Calculated properties

compound & space group & system & theory & remark & result \\
\hline
AgAuIn4 & P4/mmm & - & LAK & - & density of states within about 0.2 eV of the Fermi level 0.340 states/eV per atom \\
RuGe2 & C2/m & under uniaxial strain of -0.5% in the [100] direction & DFT (r2SCAN) & without LO-TO splitting & highest zone-center phonon frequency 333 cm⁻¹ \\
ordered Sr0.5Ca0.5SO4 & R-3 & - & PBEsol+D3(BJ) & - & mean electron effective mass 0.49 electron masses \\
ZnIn2PbCl6 & R3 & - & DD-RSH-CAM & - & computed band gap 4.23 eV \\